Computed values

We ran GGA-PBEsol on trigonal CuIn₂Pt₃ [P-3m1] and found that its computed electronic band gap is 0.00 eV.